Calculated properties

1. SbRh<sub>3</sub> (space group Pm-3m, #221), +2.4% biaxial strain in the (001) plane, other dimensions held: HISS wavenumber of the lowest-lying optical phonon at the Brillouin zone centre (negative if imaginary) 107.0 cm⁻¹
2. NaAlGeO<sub>4</sub> (space group I-4, #82): SevenNet-l3i5 (machine-learned potential) wavenumber of the lowest-lying optical phonon at the Brillouin zone centre (negative if imaginary) 118.4 cm⁻¹
3. GaAl<sub>2</sub>B<sub>2</sub>N<sub>5</sub> (space group Imm2, #44): HSE06 wavenumber of the lowest-lying optical phonon at the Brillouin zone centre (negative if imaginary) 187.2 cm⁻¹
4. LiFe<sub>2</sub>Si (space group Fm-3m, #225): HSE06 (remark: doubtful) wavenumber of the lowest-lying optical phonon at the Brillouin zone centre (negative if imaginary) 118.3 cm⁻¹
5. Rh<sub>3</sub>Ru (space group Pm-3m, #221): PET-OMat-S (machine-learned potential) wavenumber of the lowest-lying optical phonon at the Brillouin zone centre (negative if imaginary) 161.3 cm⁻¹
6. SnPtS<sub>2</sub>Se<sub>2</sub> (space group Imm2, #44): PBEsol wavenumber of the lowest-lying optical phonon at the Brillouin zone centre (negative if imaginary) 60.67 cm⁻¹, κ<sub>l</sub>,avg (300 K) 11.09 W m-1 K-1, average lattice thermal conductivity of the isotopically pure crystal at 300 K 11.37 W m-1 K-1
7. Sc<sub>2</sub>IrCu (space group Fm-3m, #225): MACE-MPA-0 (machine-learned potential) wavenumber of the lowest-lying optical phonon at the Brillouin zone centre (negative if imaginary) 80.77 cm⁻¹
8. Zn<sub>8</sub>AgAu (space group P2/m, #10), on the lattice of Ni8AgAu: PBEsol wavenumber of the lowest-lying optical phonon at the Brillouin zone centre (negative if imaginary) 63.91 cm⁻¹